DFT results

With WC, we obtain for rhombohedral Sr2CuO2I (R-3m) ((0001) plane strained biaxially by -2.4%) a V/N of 23 A^3/atom.
Calculations on AgAl2Te4 (P-42m) with LDA yield a bulk modulus B of 37 GPa.
Calculations on cubic BaSrScFeO6 (F-43m) with HSE06 yield a magnetization M of 0.3 Bohr magnetons per atom.
With MACE-MPA-0 (machine-learned potential), we obtain for Ta3Pd2PtIn3 (P-62m) an elastic tensor component C44 of 50.12 GPa, a Voigt-Reuss-Hill Poisson ratio ν_VRH of 0.374, a longitudinal wave velocity of the polycrystalline aggregate of 4.005 km/s, a polycrystalline transverse sound velocity of 1.796 km/s and a Debye characteristic temperature from elastic data of 231.4 K.
With HISS, we obtain for monoclinic C7H4Cl2O (P2_1) ((001) plane strained biaxially by -3%) a theoretical VBM–CBM gap of 4.1 eV.
Calculations on Zr2Co3Ni (R-3m) with r²SCAN yield an enthalpy of formation of -0.2 eV/atom.
With HSE06+D3(BJ), we obtain for orthorhombic carbon disulfide (CS2) (Pna2_1) (under 1.5 GPa pressure) a theoretical VBM–CBM gap of 3.6 eV.
Calculations on orthorhombic NiCu3Ru5 intermetallic (Imm2) ((001) plane strained biaxially by -0.5%) with MACE-MPA-0 (machine-learned potential) yield a V/N of 13 A^3/atom.